First-principles data

[HSE06 on r2SCAN geometries] amorphous InGaO_x (In/Ga = 1/2), Ga atom (bonded to 4 O at 1.77 to 1.87 Å), pristine, quenched model 7 (remark: such values missed their lab check; a learned potential made the glass; the sign means little, as η is near 1): ⁷¹Ga quadrupole coupling C_Q (eQV_zz/h) = -20.4 MHz
[LAK on r2SCAN geometries] amorphous InGaO_x (In/Ga = 2/1), Ga atom (bonded to 5 O; 3.77 Å from the defect) at an O vacancy (charge +2; the missing O was bonded to 4 In; nearest metals In at 2.3 Å, In at 2.3 Å, In at 2.5 Å, In at 2.7 Å and Ga at 3.8 Å) (remark: such values missed their lab check; a learned potential made the glass): ⁷¹Ga quadrupole coupling C_Q (eQV_zz/h) = 16.6 MHz
[HSE06 on r2SCAN geometries] amorphous GaZnO_x (Ga/Zn = 2/1), Ga atom (bonded to 4 O; 3.49 Å from the defect) at interstitial H (charge -1; as H on metal; nearest metals Ga at 1.6 Å, Ga at 2.0 Å, Ga at 2.5 Å, Ga at 3.1 Å and Zn at 3.4 Å) (remark: such values missed their lab check; a learned potential made the glass; usually not the lowest form at this charge; the sign means little, as η is near 1): ⁷¹Ga quadrupole coupling C_Q (eQV_zz/h) = 16.4 MHz
[HSE06 on r2SCAN geometries] non-crystalline In–Ga–Zn oxide with [In]:[Ga]:[Zn] = 3:2:1, Ga atom (bonded to 5 O; to 6 O without the defect; 3.80 Å from the defect) at an O vacancy (charge +2; the missing O was bonded to 1 In, 2 Ga and 1 Zn; nearest metals Zn at 2.4 Å, Ga at 2.5 Å, In at 2.8 Å, Ga at 2.9 Å and Ga at 3.5 Å) (remark: such values missed their lab check; a learned potential made the glass): ⁷¹Ga quadrupole coupling C_Q (eQV_zz/h) = -19.8 MHz
[r²SCAN] amorphous InGaO_x (In/Ga = 1/5), Ga atom (bonded to 5 O at 1.84 to 2.18 Å), pristine, quenched model 8 (remark: such values missed their lab check; a learned potential made the glass; the sign means little, as η is near 1): ⁷¹Ga quadrupole coupling C_Q (eQV_zz/h) = -17.0 MHz, electric field gradient asymmetry parameter = 0.99
[r²SCAN] non-crystalline In–Ga–Zn oxide with [In]:[Ga]:[Zn] = 1:4:1, Ga atom (bonded to 4 O; 3.12 Å from the defect) at interstitial H (charge +1; as a hydroxyl; nearest metals Ga at 2.5 Å, Ga at 2.5 Å, Ga at 2.8 Å, Ga at 2.8 Å and In at 3.0 Å) (remark: such values missed their lab check; a learned potential made the glass): ⁷¹Ga quadrupole coupling C_Q (eQV_zz/h) = 4.9 MHz, electric field gradient asymmetry parameter = 0.33
[LAK on r2SCAN geometries] amorphous GaZnO_x (Ga/Zn = 1/1), Ga atom (bonded to 4 O; 2.50 Å from the defect) at an O vacancy (charge +2; the missing O was bonded to 2 Ga and 1 Zn; nearest metals Zn at 2.1 Å, Ga at 2.1 Å, Ga at 2.5 Å, Ga at 3.1 Å and Ga at 3.7 Å) (remark: such values missed their lab check; a learned potential made the glass; includes a lasting rearrangement of the glass): ⁷¹Ga quadrupole coupling C_Q (eQV_zz/h) = 49.2 MHz
[r²SCAN] amorphous-phase Ga₂O₃, Ga atom (bonded to 4 O at 1.81 to 1.85 Å), pristine, quenched model 7 (remark: such values missed their lab check; a learned potential made the glass): ⁷¹Ga quadrupole coupling C_Q (eQV_zz/h) = -9.1 MHz, electric field gradient asymmetry parameter = 0.49
[LAK on r2SCAN geometries] low-density amorphous InGaZnO₄ (5.53 g/cm³), Ga atom (bonded to 4 O; to 5 O without the defect; 2.42 Å from the defect) at an O vacancy (charge 0; the missing O was bonded to 2 In and 2 Ga; nearest metals Ga at 1.8 Å, In at 1.9 Å, Ga at 2.4 Å, In at 2.6 Å and Ga at 3.4 Å) (remark: such values missed their lab check; a learned potential made the glass): ⁷¹Ga quadrupole coupling C_Q (eQV_zz/h) = -20.4 MHz
[HSE06 on r2SCAN geometries] amorphous Ga-Zn oxide (Ga:Zn = 5:1), Ga atom (bonded to 5 O; 3.96 Å from the defect) at an O vacancy with one H 2.2 Å away (charge -1; as H on metal; the missing O was bonded to 2 Ga and 1 Zn; the metals nearest to the vacant site are Ga at 1.6 Å, Ga at 1.7 Å, Zn at 2.4 Å, Ga at 3.0 Å and Ga at 3.1 Å) (remark: such values missed their lab check; a learned potential made the glass; metals trap two of the electrons): ⁷¹Ga quadrupole coupling C_Q (eQV_zz/h) = 5.5 MHz
[LAK on r2SCAN geometries] non-crystalline In–Ga–Zn oxide with [In]:[Ga]:[Zn] = 1:2:1, Ga atom (bonded to 4 O; 3.89 Å from the defect) at an O vacancy with one H 2.4 Å away (charge -1; as H on metal; the missing O was bonded to 3 Ga; the metals nearest to the vacant site are Ga at 1.4 Å, Zn at 2.0 Å, Ga at 2.3 Å, Zn at 3.0 Å and Ga at 3.2 Å) (remark: such values missed their lab check; a learned potential made the glass; metals trap two of the electrons, and in HSE06 such forms are almost never as stable as charge +1; the sign means little, as η is near 1): ⁷¹Ga quadrupole coupling C_Q (eQV_zz/h) = 15.3 MHz
[HSE06 on r2SCAN geometries] amorphous InGaO_x (In/Ga = 1/1), Ga atom (bonded to 4 O; 3.22 Å from the defect) at interstitial H (charge -1; as H on metal; nearest metals In at 1.8 Å, In at 2.2 Å, In at 2.5 Å, Ga at 3.0 Å and Ga at 3.2 Å) (remark: such values missed their lab check; a learned potential made the glass; usually not the lowest form at this charge; the sign means little, as η is near 1): ⁷¹Ga quadrupole coupling C_Q (eQV_zz/h) = 14.3 MHz